Calculations on the dissociation of adsorbed SiH₃Cl into adsorbed SiH₃ and Cl on I-covered, Si-terminated tetragonal MoSi₂(112) (5.6 I nm⁻²) (1.24 nm² surface supercell) with optB88-vdW//rev-vdW-DF2 (remark: not checked against measurements; the surface itself rearranges; the search may have missed a lower arrangement of the layer) yield a reaction energy (each species adsorbed separately) of 0.28 eV.
With rev-vdW-DF2, we obtain for the dissociation of adsorbed HCOOH into adsorbed COOH and H on I-precovered Mo(110) (5.3 I atoms per nm²) (1.12 nm² surface supercell) (remark: not checked against measurements) a reaction energy (each species adsorbed separately) of -0.56 eV.
With HSE06-D3(BJ)//r2SCAN+rVV10 with a ωB97M-V cluster correction, we obtain for the etch step (*Ge)(*GeH)2Ge• + SF4(g) → (*Ge)(*GeH)2GeF + SF3(g) (the dangling bond taking F from SF4) on (110) surface of germanium with every outermost atom terminated by a single hydrogen atom (1.36 nm² supercell) (remark: not checked against measurements; a structure isn't fully relaxed) a reaction energy (from the separated reactants to the separated products) of -0.72 eV.
Calculations on the etch step (*Si)SiBr3 + H(g) → *Si• + SiHBr3(g) (H• breaking the last Si-Si back bond) on Si(111), with one H on each top Si atom (1.15 nm² cell) with RPBE//r2SCAN+rVV10 (remark: not checked against measurements) yield a reaction energy (from the separated reactants to the separated products) of -1.64 eV, a reaction energy (from the separated reactants to the adsorbed products, before desorption) of -1.48 eV and a desorption energy of the gaseous product of -0.16 eV.
With HSE06-D3(BJ)//r2SCAN+rVV10, we obtain for the ligand transfer Cl* + CF3COOH → CF3COO* + HCl, which hands CF3COO to a top Hf atom (originally bonded to 4 O and 3 Cl) on chlorinated monoclinic HfO2(-111), with 9.2 Cl per nm² (1.31 nm² cell) (remark: not checked against measurements; a far lower form of the product probably exists; includes the strain of a crowded layer) a reaction energy (from the separated reactants to the adsorbed products, before desorption) of -0.02 eV.
Calculations on the reaction TiCpCl3* → TiCl3* + (Cp)* on Si/Ti-terminated C54-TiSi2(131) (axes a < b < c) with RPBE//rev-vdW-DF2 (remark: this method puts whole depositions too far uphill) yield a reaction energy (each species adsorbed separately) of -1.74 eV.
Calculations on the reaction Si2H6(g) → SiH3* + SiH3* (dissociative adsorption; SiH3 goes to the Ga adatom and SiH3 to the N rest atom) at an adatom and the nearest rest atom (bare Ga and bare N) on clean GaN(0001̄)-(2×2) with Ga adatoms (surface cell area 1.05 nm²) with RPBE//r2SCAN+rVV10 (remark: not checked against measurements) yield a reaction energy (from the separated reactants to the product, at the best site found) of -2.51 eV.
With RPBE//rev-vdW-DF2, we obtain for c-[C(CH₂O)CHCHCHCH]* + O* → c-[C(CHO)CHCHCHCH]* + OH* on Ir(100) (remark: not checked against measurements) a reaction energy (each species adsorbed separately) of -0.14 eV.
With optB88-vdW//rev-vdW-DF2, we obtain for the reaction dmap* → CH3CHCH2N(CH3)CH3* + O* on Ni/Si-terminated NiSi(010) (axes b < a < c) (dmap: 1-dimethylamino-2-propoxide) (remark: not checked against measurements) a reaction energy (each species adsorbed separately) of -1.22 eV.
Calculations on dissociation of adsorbed N₂H₄ into 2 adsorbed NH₂ on Pt(111) with r2SCAN+rVV10//rev-vdW-DF2 (remark: not checked against measurements) yield a reaction energy (each species adsorbed separately) of -0.93 eV.
Calculations on the reaction Ir(C2H4)2(Cp)* → Ir(C2H4)(Cp)* + C2H4* on Si-terminated IrSi(011) (axes b < a < c) with RPBE//rev-vdW-DF2 (remark: this method puts whole depositions too far uphill) yield a reaction energy (each species adsorbed separately) of -1.20 eV.
Calculations on the reaction HfCp2Cl* → HfCpCl* + (Cp)* on Hf/N-terminated HfN(100) with optB88-vdW//rev-vdW-DF2 (remark: this method puts whole depositions too far uphill) yield a reaction energy (each species adsorbed separately) of -0.46 eV.
With rev-vdW-DF2, we obtain for the reaction Sc(CH3C(O)CHC(CH2)O)(acac)2* → Sc(acac)2* + CH3C(O)CHC(CH2)O* on Sc/Si-terminated ScSi(010) (axes c < a < b) (acac: acetylacetonate) (remark: this method puts whole depositions too far uphill) a reaction energy (each species adsorbed separately) of -0.99 eV.
Calculations on the reaction Ni(iPr-amd)2* + H* → Ni(iPr-amd)* + HiPr-amd* on Al-terminated Ni2Al3(10-11) (HiPr-amd: N,N'-diisopropylacetamidine, iPr-amd: N,N'-diisopropylacetamidinate) with rev-vdW-DF2 (remark: this method puts whole depositions too far uphill) yield a reaction energy (each species adsorbed separately) of -0.66 eV.
With r2SCAN+rVV10//rev-vdW-DF2, we obtain for the reaction AlH2Cl* → AlHCl* + H* on Al-terminated D023-ZrAl3(110) (remark: this method puts whole depositions too far uphill) a reaction energy (each species adsorbed separately) of 0.23 eV.
Calculations on the reaction Si3H8* → SiH3SiH2SiH2* + H* on Si-terminated TaSi2(10-12) precovered with 3.9 N(CH3)2 per nm² (1.53 nm² cell) with r2SCAN+rVV10//rev-vdW-DF2 (remark: not checked against measurements; an adsorbed state may be short-lived; it may split as it lands; the surface itself rearranges; the layer rearranges into a higher form than its reference, and a lower one may exist) yield a reaction energy (each species adsorbed separately) of -0.59 eV.